Calculated properties

r2SCAN+rVV10 run on MgSiO3 (amorphous), reaction Si-O + NH3 → Si-NH2 + H-O of one molecule with one Si-O bond, at one 1.65 Å bond picked for a low transition state, with the attacked Si bonded to 4 O, and the leaving O to 1 Si and 2 Mg at angles of 93° and 113° to the bond, in the product (remark: a learned potential made the glass; other bonds change too) finished: distance from the attacked Si to the leaving O = 3.30 Å, distance from the attacked Si to the molecule's N = 1.77 Å, distance from the molecule's N to the transferred H = 2.89 Å, distance from the leaving O to the transferred H = 0.96 Å
LC-ωPBE-D3(BJ)/SMD//B3LYP-D4 run on the aqueous oxidation of the Si-Si bond of SiH2(SiH3)-SiH3 (a cluster model of silicon) by H2O2 with NH3, 3 further explicit waters, etchant at 1 mol/L, its parts already together, multistep oxidation (remark: this method missed its lab check) finished: Gibbs energy of the reactant complex relative to the separated reactants (25 °C) = 26.1 kJ/mol, Gibbs energy of the first transition state relative to the separated reactants (Si-O forms and H transfer, 25 °C) = 67.3 kJ/mol, Gibbs energy of the intermediate relative to the separated reactants (adduct, 25 °C) = 63.0 kJ/mol, Gibbs energy of the second transition state relative to the separated reactants (Si-O forms, Si-Si breaks and O-O breaks, 25 °C) = 106.4 kJ/mol, Gibbs energy of the product complex relative to the separated reactants (25 °C) = -454.0 kJ/mol
r²SCAN run on NiSi in No. 62, self-supporting film (orientation (010), thickness 0.67 nm), 4-atomic-layer slab, ordered N adsorption on the top side at a coverage of 3.5 × 10¹⁴ atoms/cm², conduction along [100] at 300 K (remark: not checked against measurements) finished: ballistic conductance per width = 3.68 G₀/nm, ballistic conductance per cross-sectional area = 0.428 ×10¹⁵ S/m², ratio to the bulk's ballistic conductance per area = 0.661, ratio to the bulk's conductivity (at the same constant relaxation time) = 0.371, ratio to the clean film's ballistic conductance (along the same crystal direction) = 0.627
TASK run on LaCu2 in No. 191 (remark: not checked against measurements) finished: product ρλ of resistivity and mean free path (constant mean free path, along a) = 10.1 ×10⁻¹⁶ Ω m², product ρλ of resistivity and mean free path (constant mean free path, along c) = 15.3 ×10⁻¹⁶ Ω m², product ρλ of resistivity and mean free path (constant mean free path, averaged over directions) = 11.3 ×10⁻¹⁶ Ω m²
HISS + transition-state theory with r2SCAN prefactors run on hydrogen interstitial (H_i) in a-In-Ga-Zn-O with In:Ga:Zn = 2:1:1, 171-atom model no. 8 (remark: a learned potential made the glass; the activation energy is too high, to judge by measurements) finished: log10 of the defect's diffusivity in cm²/s (charge +1, at 100 °C) = -24.0, log10 of the defect's diffusivity in cm²/s (charge +1, at 200 °C) = -19.3, log10 of the defect's diffusivity in cm²/s (charge +1, at 300 °C) = -16.4, log10 of the defect's diffusivity in cm²/s (charge +1, at 400 °C) = -14.3
transition-state theory on HSE06-D3(BJ)//r2SCAN+rVV10 run on OH-terminated amorphous SiO2 (4.1 OH nm⁻²), dicarbonyl(cyclopentadienyl)(ethyl)ruthenium adsorbed on a full inhibitor layer of (dimethylamino)trimethylsilane (bound by SiMe3(NMe2) + H* → SiC3H9* + C2H7N; 2.8 per nm²), less one molecule per cell,, lateral cell area: 1.45 nm² (remark: not checked against measurements; one patch of a glass that a learned potential made; the slab has a lower form; with estimated vibrations) finished: Arrhenius activation energy of molecular desorption (250 °C) = 0.69 eV, log10 of the rate constant of molecular desorption in s⁻¹ (150 °C) = 9.6, log10 of the rate constant of molecular desorption in s⁻¹ (250 °C) = 11.2, log10 of the rate constant of molecular desorption in s⁻¹ (350 °C) = 12.3
scalar-relativistic r2SCAN run on isolated neutral Cl–I atom pair, most stable electronic state found, plus sign indicates excess positive charge on the I side finished: dipole moment (2 Å apart) = 0.23 D, dipole moment (2.2 Å apart) = 0.77 D
RPBE//rev-vdW-DF2 run on the reaction W(cyclo[CCHCHCHCH])(Cp)* → W(Cp)* + cyclo[CCHCHCHCH]* on W(110) (remark: this method puts whole depositions too far uphill) finished: reaction energy (each species adsorbed separately) = 0.27 eV
r2SCAN+rVV10 on rescaled rev-vdW-DF2 geometries run on substitutional Pt at a lattice site 2.2 Å below the stepped Ir(211) surface (remark: the same calculation in rev-vdW-DF2 missed its lab check on pure metals) finished: substitution energy (Pt taken from solid Pt, Ir returned to solid Ir) = 0.21 eV, segregation energy (from the like site 4.6 Å deep, negative if this site is favored) = -0.06 eV
r²SCAN run on amorphous In-Ga-Zn oxide (In:Ga:Zn = 1:1:2), O atom (bonded to 1 Ga and 2 Zn; 2.82 Å from the defect) at an O vacancy holding two H (charge 0; as two H on metals; the missing O was bonded to 2 In and 2 Zn; nearest metals Zn at 2.1 Å, Zn at 2.2 Å, In at 2.2 Å, In at 2.5 Å and Zn at 3.5 Å) (remark: not checked against measurements; a learned potential made the glass; with the core hole its sign may differ) finished: initial-state O 1s binding-energy shift (relative to its element's mean in the defect-free film) = -0.29 eV, initial-state O 1s binding-energy shift (relative to the same atom without the defect) = -0.01 eV
r2SCAN-D4//ωB97X-D3(BJ) run on dissociation of gaseous HfF4(NH3) into HfF4 and NH3 (remark: not checked against measurements) finished: bond dissociation energy at 0 K = 1.00 eV
HSE06 run on LuNiAl in P-62m, r2SCAN structure finished: ballistic conductance per area (across the (0001) plane) = 0.780 ×10¹⁵ S/m², ballistic conductance per area (across the (10-10) plane) = 0.439 ×10¹⁵ S/m², ballistic conductance per area (across the (11-20) plane) = 0.445 ×10¹⁵ S/m², ballistic conductance per area (across the (10-11) plane) = 0.769 ×10¹⁵ S/m²
ωB97M-V//ωB97X-D3(BJ) run on gaseous Y(SH), name: (sulfanyl)yttrium (remark: not checked against measurements) finished: vertical ionization energy = 6.41 eV, adiabatic ionization energy = 6.39 eV, vertical electron affinity = 0.39 eV, adiabatic electron affinity = 0.48 eV, anion vertical detachment energy = 0.50 eV
HSE06 run on interstitial H near the Si(001)/HfO2 interface, 0.6 Å into the Si from interface 1, the upper (001) face of Si against HfO2, bonded to 1 O at charge +1, bonded to 1 Hf + 1 Si at charge -1 (remark: one site in one model) finished: net spin moment (charge state -1) = 0.00 μB, length of the H atom's shortest bond, to Si (charge state -1) = 1.73 Å, intrinsic atomic orbital (IAO) charge of the H atom (charge state -1) = -0.29 e
LAK on r2SCAN geometries run on InGaZnO4 (amorphous, quench rate = 3 K/ps), Zn atom (bonded to 4 O; 3.76 Å from the defect) at an O vacancy holding one H (charge +1; as H on metal; the missing O was bonded to 1 In, 1 Ga and 2 Zn; nearest metals Ga at 1.9 Å, Zn at 2.1 Å, Zn at 2.5 Å, In at 2.6 Å and Ga at 3.5 Å) (remark: such values missed their lab check; a learned potential made the glass) finished: quadrupole coupling C_Q of ⁶⁷Zn = 28.0 MHz
RPBE ΔSCF on r2SCAN+rVV10 geometries run on clean C54 TiSi2(001) surface, Ga atom (in C4H10Ga; bonded to 2 C, and to 2 Si and 2 Ti of the surface) of reacted GaEt3 (split into C4H10Ga (on Si and Ti) and C2H5 (on Si and Ti)), adsorbed at a surface density of 0.64 × 10¹⁴ per cm² (remark: not checked against measurements; the thin slab distorts; the surface is metastable, as it has a lower form; other products may be lower) finished: core-level Ga 2p3/2 binding-energy shift (relative to Ga bonded to 3 C in gaseous GaEt3, after adding the adsorbate-free surface's work function) = -2.41 eV